Computed values

[r2SCAN] tetragonal La4SbTe7 in P-4m2, tetragonal, (111)-oriented surface: work function = 3.9 eV
[r2SCAN] Ba7Ga32SnO56 in C2, no spin: density = 4.89 g/cm³, cohesive energy = 5.02 eV/atom
[r2SCAN+rVV10] monoclinic SrCa(O2)2 in C2/m, monoclinic: elongation of the equilibrium shape = 1.09, flatness of the equilibrium shape = 1.29, share of the equilibrium shape on its main form of face = 35 %, mean surface energy of the equilibrium shape = 0.73 J/m², formation energy of a 5 nm particle = -2.068 eV per atom, sphericity of the equilibrium shape = 0.825
[r2SCAN+rVV10] SiTe in R-3m, (0001) surface: work function = 3.9 eV
[r2SCAN] AgGeSiP3 in Cc, (13-3) surface: surface energy = 0.7 J/m2
[r2SCAN] tetragonal TmPtCuSi2 (thulium platinum copper silicide) in P4/nmm, tetragonal: bulk modulus = 147 GPa
[r2SCAN, against HSE06's band edges] MgO in Fm-3m, O vacancy: O vacancy's donor level below the conduction-band bottom = 2.63 eV, defect's deepest level, from the nearer band edge = 2.63 eV
[HSE06] monoclinic Mg5ZnO6 (magnesium zinc oxide) in C2/m, monoclinic: computed least direct gap = 5.94 eV